{"formula": "ferroelectric lithium metatantalate", "sg": "No. 161", "case": "Pb substitutional on Ta, chemical potentials referenced to the elemental phases", "xc": "r²SCAN with HSE06 band edges", "remark": "not checked against measurements", "energy of defect formation with the Fermi level at the gap centre [eV]": 8.42, "equilibrium charge state for a mid-gap Fermi level [e]": -1}